Simulation summary

Crystal & Case & Theory & Remark & Result \\
\hline
In-Ga-Zn oxide (amorphous, 3:1:2 metal atomic ratio) & In atom (bonded to 5 O; to 6 O without the defect; 2.19 Å from the defect) at an O vacancy (charge +2; the missing O was bonded to 2 In and 2 Zn; nearest metals Zn at 1.9 Å, In at 2.2 Å, In at 2.3 Å, Zn at 2.5 Å and In at 3.6 Å) & LAK on r2SCAN geometries & such values missed their lab check, which had only other elements; a learned potential made the glass; the sign means little, as η is near 1 & ¹¹⁵In NMR quadrupolar coupling parameter C_Q -311 MHz \\
amorphous-phase InGaZnO$_{4}$ & In atom (bonded to 5 O; 3.97 Å from the defect) at interstitial H (charge -1; as a hydroxyl; nearest metals Ga at 2.4 Å, Ga at 2.4 Å, Zn at 2.6 Å, Zn at 3.1 Å and Zn at 3.1 Å) & r²SCAN & such values missed their lab check, which had only other elements; a learned potential made the glass; metals trap two of the electrons, and in HSE06 such forms are almost never as stable as charge +1; includes a lasting rearrangement of the glass & ¹¹⁵In NMR quadrupolar coupling parameter C_Q 162 MHz; η$_{Q}$ 0.09 \\
In-Ga-Zn oxide (amorphous, 2:1:1 metal atomic ratio) & In atom (bonded to 6 O; to 5 O without the defect; 2.90 Å from the defect) at interstitial H (charge -1; as a hydroxyl; nearest metals Zn at 2.4 Å, Ga at 2.9 Å, In at 2.9 Å, In at 2.9 Å and In at 3.0 Å) & HSE06 on r2SCAN geometries & such values missed their lab check, which had only other elements; a learned potential made the glass; it may ionize in a larger cell; metals trap two of the electrons, and in HSE06 such forms are almost never as stable as charge +1 & ¹¹⁵In NMR quadrupolar coupling parameter C_Q -326 MHz \\
amorphous In-Ga oxide (In:Ga = 1:1) & In atom (bonded to 6 O at 2.10 to 2.55 Å), defect-free, quenched sample 1 & r²SCAN & such values missed their lab check, which had only other elements; a learned potential made the glass & ¹¹⁵In NMR quadrupolar coupling parameter C_Q 241 MHz; η$_{Q}$ 0.49 \\
In-Ga-Zn oxide (amorphous, 4:2:3 metal atomic ratio) & In atom (bonded to 5 O; 3.75 Å from the defect) at an O vacancy holding one H (charge -1; as H on metal; the missing O was bonded to 3 In; nearest metals In at 1.4 Å, In at 2.1 Å, In at 2.3 Å, Zn at 2.9 Å and Zn at 3.3 Å) & LAK on r2SCAN geometries & such values missed their lab check, which had only other elements; a learned potential made the glass; it may ionize in a larger cell; metals trap two of the electrons, and in HSE06 such forms are almost never as stable as charge +1 & ¹¹⁵In NMR quadrupolar coupling parameter C_Q -212 MHz \\
amorphous-phase In$_{2}$O$_{3}$ & In atom (bonded to 5 O; 2.83 Å from the defect) at interstitial H (charge -1; as H on metal; nearest metals In at 1.8 Å, In at 2.0 Å, In at 2.8 Å, In at 3.2 Å and In at 3.3 Å) & LAK on r2SCAN geometries & such values missed their lab check, which had only other elements; a learned potential made the glass; usually not the lowest form at this charge & ¹¹⁵In NMR quadrupolar coupling parameter C_Q -100 MHz \\
amorphous indium gallium oxide with an atomic In:Ga ratio of 2:1 & In atom (with a share of the trapped electrons; neighbours O at 2.19, 2.30, 2.31, 2.38 and 2.53 Å; nearest metal In at 3.03 Å; 1.86 Å from the defect) at an O vacancy (charge 0; the missing O was bonded to 4 In; nearest metals In at 1.9 Å, In at 2.1 Å, In at 2.2 Å, In at 2.6 Å and In at 3.6 Å) & LAK on r2SCAN geometries & such values missed their lab check, which had only other elements; a learned potential made the glass; it may ionize in a larger cell & ¹¹⁵In NMR quadrupolar coupling parameter C_Q 202 MHz; η$_{Q}$ 0.38 \\
amorphous indium zinc oxide with an atomic In:Zn ratio of 2:1 & In atom (bonded to 6 O; to 5 O without the defect; 2.65 Å from the defect) at interstitial H (charge -1; as a hydroxyl; nearest metals Zn at 2.6 Å, In at 2.7 Å, In at 2.8 Å, Zn at 2.9 Å and In at 3.1 Å) & HSE06 on r2SCAN geometries & such values missed their lab check, which had only other elements; a learned potential made the glass; it may ionize in a larger cell; metals trap two of the electrons, and in HSE06 such forms are almost never as stable as charge +1 & ¹¹⁵In NMR quadrupolar coupling parameter C_Q -337 MHz \\
In-Ga-Zn oxide (amorphous, 10:1:1 metal atomic ratio) & In atom (bonded to 5 O; 2.51 Å from the defect) at an O vacancy holding one H (charge +1; as H on metal; the missing O was bonded to 4 In; nearest metals In at 2.2 Å, In at 2.2 Å, In at 2.5 Å, In at 3.1 Å and Zn at 3.4 Å) & r²SCAN & such values missed their lab check, which had only other elements; a learned potential made the glass & ¹¹⁵In NMR quadrupolar coupling parameter C_Q -376 MHz; η$_{Q}$ 0.20 \\
In-Ga-Zn oxide (amorphous, 4:1:1 metal atomic ratio) & In atom (bonded to 5 O; 2.76 Å from the defect) at interstitial H (charge +1; as a hydroxyl; nearest metals In at 2.3 Å, In at 2.6 Å, Zn at 2.6 Å, In at 2.6 Å and In at 2.8 Å) & HSE06 on r2SCAN geometries & such values missed their lab check, which had only other elements; a learned potential made the glass & ¹¹⁵In NMR quadrupolar coupling parameter C_Q -171 MHz \\
In-Ga-Zn oxide (amorphous, 5:1:6 metal atomic ratio) & In atom (neighbours O at 2.11, 2.13, 2.16, 2.19 and 2.21 Å; nearest metal Zn at 3.17 Å; 2.5 Å from the defect) at interstitial H (charge +1; as a hydroxyl; nearest metals Zn at 2.5 Å, In at 2.5 Å, Ga at 2.6 Å, Zn at 2.7 Å and Zn at 3.0 Å) & LAK on r2SCAN geometries & such values missed their lab check, which had only other elements; a learned potential made the glass; includes a lasting rearrangement of the glass & ¹¹⁵In NMR quadrupolar coupling parameter C_Q 280 MHz; η$_{Q}$ 0.13 \\
amorphous indium zinc oxide with an atomic In:Zn ratio of 1:3 & In atom (bonded to 5 O at 2.01 to 2.27 Å), defect-free, quenched sample 1 & HSE06 on r2SCAN geometries & such values missed their lab check, which had only other elements; a learned potential made the glass & ¹¹⁵In NMR quadrupolar coupling parameter C_Q -270 MHz \\
In-Ga-Zn oxide (amorphous, 5:1:3 metal atomic ratio) & In atom (bonded to 5 O; to 6 O without the defect; 2.96 Å from the defect) at an O vacancy holding two H (charge 0; as two H on metals; the missing O was bonded to 3 In and 1 Zn; nearest metals In at 2.0 Å, In at 2.5 Å, Zn at 2.5 Å, In at 2.7 Å and In at 2.8 Å) & r²SCAN & such values missed their lab check, which had only other elements; a learned potential made the glass; includes a lasting rearrangement of the glass & ¹¹⁵In NMR quadrupolar coupling parameter C_Q 311 MHz; η$_{Q}$ 0.55 \\
amorphous indium gallium oxide with an atomic In:Ga ratio of 3:1 & In atom (bonded to 6 O at 2.11 to 2.61 Å), defect-free, quenched sample 4 & LAK on r2SCAN geometries & such values missed their lab check, which had only other elements; a learned potential made the glass & ¹¹⁵In NMR quadrupolar coupling parameter C_Q 261 MHz \\
In-Ga-Zn oxide (amorphous, 3:2:1 metal atomic ratio) & In atom (bonded to 6 O at 2.12 to 2.37 Å), defect-free, quenched sample 1 & r²SCAN & such values missed their lab check, which had only other elements; a learned potential made the glass & ¹¹⁵In NMR quadrupolar coupling parameter C_Q 286 MHz; η$_{Q}$ 0.45 \\
amorphous indium zinc oxide with an atomic In:Zn ratio of 1:1 & In atom (bonded to 6 O at 2.15 to 2.26 Å), defect-free, quenched sample 1 & r2SCAN with semicore states & such values missed their lab check, which had only other elements; a learned potential made the glass & ¹¹⁵In NMR quadrupolar coupling parameter C_Q -174 MHz \\
amorphous In-Zn oxide (In:Zn = 1:2) & In atom (neighbours O at 2.13, 2.15, 2.18, 2.19 and 2.46 Å; H at 1.86 Å; nearest metal Zn at 3.10 Å; 1.86 Å from the defect) at interstitial H (charge -1; as H on metal; nearest metals In at 1.9 Å, In at 1.9 Å, In at 3.1 Å, Zn at 3.1 Å and Zn at 3.2 Å) & HSE06 on r2SCAN geometries & such values missed their lab check, which had only other elements; a learned potential made the glass; usually not the lowest form at this charge & ¹¹⁵In NMR quadrupolar coupling parameter C_Q 216 MHz; η$_{Q}$ 0.31 \\
In-Ga-Zn oxide (amorphous, 2:2:1 metal atomic ratio) & In atom (bonded to 5 O at 2.02 to 2.46 Å), defect-free, quenched sample 5 & r²SCAN & such values missed their lab check, which had only other elements; a learned potential made the glass; the sign means little, as η is near 1 & ¹¹⁵In NMR quadrupolar coupling parameter C_Q -214 MHz; η$_{Q}$ 0.91 \\